DFT results

In3Se2S2 [R-3m]
functional: G₀W₀@r²SCAN
narrowing of the bands at the Fermi level by G0W0 from r2SCAN: -2 %
occupied bandwidth by G0W0 from r2SCAN: 7.75 eV
quasiparticle weight Z at the Fermi level by G0W0 from r2SCAN: 0.69